DFT results

crystal  symmetry  theory  density [g/cm³]  cohesive energy [eV/atom]
BaCdTe$_{2}$  Pnma  r2SCAN+rVV10  5.80  3.42